Computed values

## tetragonal Hg3BeSe4 (101) (I-42m, #121)
r²SCAN results
surface energy: 0.30 J/m2

## L12 HfAl3 (111), slab: large
RPBE results
adsorption energy of H by RPBE: -0.153 eV

## tetragonal Tl2Ag2TiS4 (P4_2/mcm, #132)
HSE06 with spin-orbit coupling results
excess of the least direct gap over the band gap by HSE06 with spin-orbit coupling: 0.54 eV
narrowing of HSE06's band gap by spin-orbit coupling: 0.13 eV

## CaLa2In3 (P-3m1)
r2SCAN+rVV10 results
elongation of the equilibrium shape: 1
flatness of the equilibrium shape: 1
mean surface energy of the equilibrium shape: 0.896 J/m²
formation energy of a 5 nm particle: -0.410 eV per atom
sphericity of the equilibrium shape: 0.93

## Ag2TaNbO6 (P4/mmm)
HSE results
volume: 12.4 Å³/atom

## tetragonal Ti2NbO6 (P4_2/mnm, #136)
r²SCAN results
density: 4.81 g/cm³
energy above competing phases: 11 meV/atom
cohesive energy: 6.79 eV/atom
states at Fermi level: 0.33 per eV per atom

## monoclinic AgV4O10 (Cm, #8)
r²SCAN results
volume: 12.4 Å³/atom

## Pb3(AsO4)2 (R-3m)
a fit to the RPA's screening (on r2SCAN's bands) results
inverse range of the screening: 1.33 Å⁻¹

## orthorhombic CrPt5 (Cmmm, #65)
r²SCAN results
density: 18.98 g/cm³
energy above competing phases: -5 meV/atom
cohesive energy: 5.55 eV/atom
states at Fermi level: 1.22 per eV per atom

## LaCu2Bi2 (P4/nmm), no spin
r2SCAN+rVV10 results
volume: 23.5 Å³/atom

## Zr2NiGe2 (C2/m)
r²SCAN results
volume: 16.9 Å³/atom

## Rb16K7InRh8Cl48 (P-3m1)
r²SCAN results
energy of formation: -1.69 eV/atom

## orthorhombic SrPrInO4 (P2_12_12_1, #19)
HSE results
remark: 4f levels left out
computed band gap: 4.26 eV

## AgCu8B8C31N32 (Cm)
r²SCAN results
remark: the magnetic order is undecided
largest atomic moment: 1.00 μB
magnetisation: 0.01 T
lead of parallel spins over the best other order: 0.0 meV per magnetic atom

## Ba3Zn5 (P63/mmc)
r2SCAN+rVV10 results
elongation of the equilibrium shape: 1
flatness of the equilibrium shape: 1.15
share of the equilibrium shape on its main form of face: 34 %
mean surface energy of the equilibrium shape: 0.69 J/m²
formation energy of a 5 nm particle: -0.063 eV per atom
sphericity of the equilibrium shape: 0.95

## tetragonal Pr2ErSi2 (211) (P4/mbm, #127)
r²SCAN results
work function: 3.19 eV

## Au2InGaO4 (P-3m1), (10-10) surface
r²SCAN results
ionization energy: 5.17 eV

## alpha-BaCu2S2
r2SCAN+rVV10 results
energy of formation: -1.15 eV/atom

## monoclinic BeSnAsP (31-1) (Cc, #9)
r2SCAN+rVV10 results
surface energy: 1.08 J/m2

## ZnO (F-43m)
an optimally tuned hybrid (PBE-based) results
tuned share of exact exchange at short range: 26.5 %
spread of the Wannier function that it's tuned on: 0.99 Å²

## Y2TiN3 (I4/mmm)
r²SCAN results
volume: 13.0 Å³/atom

## monoclinic GaAl2N3 (111) (Cm, #8)
r2SCAN+rVV10 results
surface energy: 2.44 J/m2

## BiGa7Nb8O32 (Cm)
r2SCANh results
net moment: 0.00 μB/atom

## AuCu3-type YIn3 (Pm-3m)
r2SCAN+rVV10 results
mean linear thermal expansion at 300 K in the full quasi-harmonic approximation by r2SCAN: 18.8 10⁻⁶/K
share of the positive part of the expansion at 300 K that modes with a negative Grüneisen parameter cancel, by r2SCAN: 0.00 %
experiment: linear thermal expansion coefficient 18.2 10⁻⁶/K (293 K, X-ray diffraction)

## tetragonal AuInSe2 (I-42d, #122)
r2SCAN+rVV10 results
volume: 27.3 Å³/atom

## hexagonal La5Bi3 (P6_3/mcm, #193)
r²SCAN results
bulk modulus: 52 GPa

## orthorhombic HfZrC (Imma, #74)
r²SCAN results
remark: 70% if the elements aren't told apart
share of the equilibrium shape on its main form of face: 47 %

## tetragonal Cd2SnSiAs4 (I-4, #82), P-on-Si substitution (P_Si)
a hydrogen-like model (on r2SCAN+rVV10's band mass) results
remark: a hydrogen-like estimate
defect's donor level by HSE06, below the conduction-band bottom: 0.00 eV
defect's deepest level by HSE06, from the nearer band edge: 0.00 eV

## orthorhombic Hg3TeSe2 (130) (Imm2, #44)
r²SCAN results
ionization energy: 5.34 eV

## Y3CoO6 (Cmc21)
r2SCAN+rVV10 results
remark: the magnetic order is undecided
largest atomic moment: 2.72 μB
magnetisation: 0.35 T
lead of parallel spins over the best other order: 2 meV per magnetic atom

## triclinic CoTi7(CO3)16 (10-1) (P-1, #2)
r²SCAN results
remark: may be polar
surface energy: 0.54 J/m2

## CaHf(BO3)2 (R-3)
HSE results
computed least direct gap: 7.00 eV